Computed values

[PBE0-D3(BJ)/SMD//B3LYP-D4] Si(CH3)(OH)2–OSiH3 + NH2O⁻(aq) (Si–O cleavage, low-k SiCOH cluster model), associative attack at 1 molar etchant, with 3 more water molecules included explicitly (remark: this method missed its lab check): relative Gibbs energy of the pre-reactive complex (25 °C, separated reactants as zero) = -27.4 kJ mol⁻¹, ΔG‡(TS1) vs. separated reactants (Si–O formation, 25 °C) = 29.1 kJ mol⁻¹, ΔG of the adduct intermediate with respect to the separate reactants at 25 °C = 20.1 kJ mol⁻¹, G(TS2) − G(separated reactants) for the Si–O bond-breaking step at 25 °C = 38.0 kJ mol⁻¹, free energy of the product complex with respect to the isolated reactants at 25 °C = -11.7 kJ mol⁻¹
[rev-vdW-DF2//r²SCAN+rVV10] TiN(111), with a full layer of O in the places of the next N, and H on one O in three, etch step *Ti + *OH + HCl(g) → *Ti-Cl + H2O(g) (HCl turning OH into H2O), 0.93 nm² cell (remark: not checked against measurements; a better way to the gas may need less; a lower path may exist; a surface atom is also pulled from its site): overall energy barrier, desorption included (largest energy rise from any state to any later state) = 2.61 eV